scalar-relativistic CCSD(T) gives an isolated pair of neutral Kr and Ir atoms (lowest electronic state found, relative to the separate atoms) (remark: not checked against measurements) an interaction energy ΔE_int at 0.5 Å of 3259.1 eV, an interaction energy ΔE_int at 0.6 Å of 1715.7 eV, an interaction energy ΔE_int at 0.7 Å of 980.2 eV, an interaction energy ΔE_int at 0.8 Å of 592.1 eV, an interaction energy ΔE_int at 0.9 Å of 365.9 eV and an interaction energy ΔE_int at 1 Å of 228.8 eV.
LAK + Boltzmann transport with a constant mean free path gives Lu4C7 (P21/c) (r2SCAN structure, axes a < c < b) (remark: the same calculation in r2SCAN missed its lab check; its Fermi surface is small, so slight doping could change this greatly; it has a gap, or nearly one, in some functional, so may be no metal; the mean Hall coefficient's sign depends on the scattering that is assumed; so anisotropic that a polycrystal's value can lie far from the mean) an orientationally averaged weak-field ordinary Hall coefficient at 295 K of 22.5 ×10⁻¹⁰ m³/C.
DFT (r2SCAN) gives a Zn atom (bonded to 4 O; 2.72 Å from the defect) at interstitial H (charge -1; as H on metal; nearest metals Ga at 1.7 Å, In at 1.9 Å, Zn at 2.7 Å, In at 3.1 Å and Zn at 3.2 Å) in amorphous mixed oxide of indium, gallium and zinc in the atomic proportions 1:1:2 (remark: not checked against measurements; a learned potential made the glass; usually not the lowest form at this charge; without the cell's charged background, about 0.2 eV higher per unit of positive charge; with the core hole its sign may differ) an initial-state ΔBE(Zn 1s) vs. the Zn mean in the defect-free film of 0.26 eV and an initial-state Zn 1s core-level binding energy shift relative to the same atom in the defect-free structure of 0.08 eV.
ωB97M-V//ωB97X-D3(BJ) gives the gas-phase dissociative ionization e⁻ + InCl2(OSiMe3) → InCl(OSiMe3) + Cl⁺ + 2 e⁻ (remark: not checked against measurements) a thermochemical threshold Eth(0 K) of 16.77 eV.
PBEsol ΔSCF on r2SCAN+rVV10 geometries predicts that a C atom (bonded to 3 H and Ga, and to Ni of the surface) of intact adsorbed GaMe3 on clean (010) face of orthorhombic NiSi (Pnma, shortest axis b) (coverage 0.89 per nm²) (remark: not checked against measurements; the thin slab distorts; the surface is metastable, as it has a lower form; at best metastable, as a reacted form is lower) has a C 1s CLS (ref.: C bonded to 3 H and Ga in GaMe3 gas, WF of adsorbate-free surface added) of -1.45 eV.
r2SCAN+rVV10 predicts that a free-standing (101) slab of polar orthorhombic (Pca21) HfO₂ with 12 cation layers (polar axis c, with 1 × (OH⁻ added on the positive face and H⁺ added on the negative face) per 36 Å² cell) (remark: the same calculation in HSE06 missed its lab check; sensitive to the arrangement of H; the k-mesh can miss a band edge) has an ionisation energy I from bulk Ev at the surface with positive bound charge of 6.38 eV and an IE from the bulk valence band edge (P⁻ face) of 5.98 eV.
HISS predicts that the Ag_Si-Hᵢ complex in diamond cubic Si (net spin 1 μB at charge -1 and 0 μB at charge -2) (remark: this level is far from its measurements; such values missed their lab check) has a spectral width of the emission at T = 0 K (h⁺ capture, initial q = -2) of 0.12 eV.
DFT (r2SCAN) gives missing O atom near the interface of amorphous HfO₂ with amorphous SiO₂ (0.3 Å into the amorphous HfO2 from interface 1) (remark: one site in one model; a metastable level in HSE06; the same calculation in HSE06 missed its lab check) a Fermi level above the amorphous HfO₂ VBM at which charge states +1 and 0 have equal formation energy of 1.65 eV.
DFT (PBEsol) gives aluminum atoms randomly occupying molybdenum lattice sites in Al₅Mo (R-3c) (6.2 per 100 lattice sites, or 38% of the Mo sites) a ρ of 3.65 g/cc and a volumetric strain with respect to the ideal crystal with an equal number of sites (error bar of at least 0.5 percentage points) of 2.6 %.
r2SCAN-D4//ωB97X-D3(BJ) gives the gas-phase dissociative electron attachment e⁻ + ZnMe(StBu) → ZnMe⁻ + StBu (remark: not checked against measurements) a thermochemical threshold Eth(0 K) of 2.68 eV.
DFT (r2SCAN) gives an O atom (bonded to 2 In and 1 Ga; 3.41 Å from the defect) at an O vacancy (charge 0; the missing O was bonded to 2 In and 1 Ga; nearest metals Ga at 1.6 Å, In at 2.0 Å, In at 2.6 Å, In at 2.9 Å and In at 3.7 Å) in amorphous indium-gallium oxide (3:1 In:Ga) (remark: such values missed their lab check; a learned potential made the glass) a C_Q (e²qQ/h) of ¹⁷O of 6.06 MHz and a quadrupolar asymmetry of 0.42.
r2SCAN ΔSCF predicts that a Zn atom (with a share of the trapped electrons; neighbours O at 1.94, 1.95 and 1.99 Å; nearest metal Zn at 2.58 Å; 2.07 Å from the defect) at an O vacancy (charge 0; the missing O was bonded to 4 Zn; nearest metals Zn at 1.5 Å, Zn at 1.7 Å, Zn at 2.0 Å, Zn at 2.1 Å and Zn at 2.8 Å) in amorphous Ga-Zn oxide (Ga:Zn = 1:5) (remark: not checked against measurements; a learned potential made the glass) has a Zn 2p core-level shift (CLS) from the mean Zn binding energy in the pristine film of 0.46 eV.
RPBE//rev-vdW-DF2 predicts that atomic O adsorbed on Si-terminated MnP-type RhSi(011) (axes b < a < c) (remark: the same calculation in rev-vdW-DF2 missed its lab check) has a formation energy referenced to gas-phase H₂O and H₂ of 0.43 eV.
RPBE + dilute-defect thermodynamics gives Al₃Pd₂ (P-3m1) (0.2 at.% excess Pd) (remark: the same calculation in r2SCAN missed its lab check on diffusion in compounds; a lower path may exist) an effective diffusion activation energy, Pd vacancy mechanism, c direction, 300 °C, including vacancy formation and migration of 3.52 eV, an Ea = E_f + Em for diffusion along [001] mediated by Al antisite-vacancy pairs at 300 °C, effective value of 4.82 eV, an Ea = E_f + Em for diffusion along [001] mediated by Pd antisite-vacancy pairs at 300 °C, effective value of 3.47 eV, an effective activation energy for divacancy-mediated diffusion along the c axis at 300 °C (formation + migration) of 3.91 eV and an Ea,eff for Pd_i-mediated diffusion along [001] at 300 °C (formation + migration) of 4.11 eV.
HSE06 ΔSCF on r2SCAN+rVV10 geometries gives a surface Ga atom (bonded to 5 O; 4.3 Å below the adsorbate-free surface's top heavy atom) beside intact adsorbed SiF4 on amorphous InGaZnO₄ surface at a coverage of 6.9 OH per nm² (coverage 0.86 per nm²) (remark: its lab check passed, but had no case like this; one small patch, and a learned potential made the glass; the surface is metastable, as it has a lower form; its calibration, in a metal, may not carry over; a bond of the surface opens) a BE(Ga 2p3/2) relative to E_vac of the surface prior to adsorption (single-line experimental calibration) of 1122.09 eV.
LAK on r2SCAN geometries predicts that a Zn atom (bonded to 4 O at 1.97 to 2.10 Å) in amorphous mixed oxide of indium, gallium and zinc in the atomic proportions 1:1:4 (defect-free, quenched sample 2) (remark: such values missed their lab check; a learned potential made the glass) has a QCC C_Q for Zn-67 of 20.5 MHz.
r2SCAN+rVV10 on rev-vdW-DF2 geometries predicts that an ordered monolayer of the sulfonic acid C6H6O3S (R-SO3H → RSO3* + H*, R = phenyl, H* on a surface anion) on pristine (0001) face of the α polymorph of Al₂O₃ (3.41 molecules per nm², 2 per cell) (remark: this kind of calculation missed its lab check; such changes were mostly too negative) has a coating-induced vacuum level shift without band bending of -0.53 eV.
DFT (PBEsol) gives randomly distributed C interstitials in Ta (Im-3m) (6.0 per 100 lattice sites) a minimum interatomic distance r_min for C-C pairs of 2.97 Å, a closest C···Ta contact of 1.96 Å and a minimum interatomic distance r_min for Ta-Ta pairs of 2.57 Å.
ωB97X-D3(BJ) gives gaseous Cr(PF3) (name: (trifluorophosphine)chromium) a Hirshfeld charge of the chromium atom of -0.07 e, a Hirshfeld charge q(PF₃) of 0.07 e, a spin population (Hirshfeld) of the chromium atom of 5.75 and a Hirshfeld spin population on the trifluorophosphine ligand of 0.24.
RPBE//rev-vdW-DF2 gives the reaction Mo(NH3)F* → Mo(NH2)F* + H* on Mo/N-terminated β-Mo2N(001) an activation energy from the adsorbed reactant of 0.80 eV.
DFT (PBEsol) gives the Ag impurity on the (100) surface of Cu (Fm-3m) (unreconstructed, with the step along [011], on the vicinal (9 -1 1) surface with terraces 11.4 Å wide, one Ag per 7.6 Å of step, with Ag in place of a top-layer Cu atom at the step's foot) a vertical position with respect to the bulk-terminated step edge (positive upward) of -1.50 Å, a lateral offset from the unrelaxed step edge toward the lower terrace of 1.43 Å and a minimum Ag-Cu distance of 2.54 Å.
r2SCAN+rVV10//rev-vdW-DF2 predicts that the reaction RuCl(CO)3* + AlH3Cl* → RuHCl(CO)3* + AlH2Cl* on Al-terminated RuAl(100) (remark: this method puts whole depositions too far uphill) has an energy of reaction with all species adsorbed separately of 0.69 eV.
HSE06 on r2SCAN geometries predicts that 3C-SiC:Bi (F-43m, [Bi] = 1.8×10²¹ cm⁻³, 3.7% of Si sites) (periodic array of neutral dopants, at the undoped r2SCAN lattice, no spin-orbit coupling) (remark: this method missed its lab check) has an optical effective mass m*_opt from rigidly filling the undoped host's conduction band with as many electrons of 0.371 m_e and an unscreened plasma energy of the undoped host in the rigid-band approximation at the same electron concentration of 2.58 eV.
r2SCAN on r2SCAN+rVV10 geometries gives a surface O atom (bonded to 2 Ti and 4 Sr; 1.9 Å below the surface's top heavy atom; one of 8 alike) of bare tetragonal SrTiO3(001), TiO2-ended (remark: the real surface's full reconstruction is left out) a net Bader charge of the oxygen atom in the ground state of -1.27 e and a final-state Bader charge of O, including the core-hole charge of -0.80 e.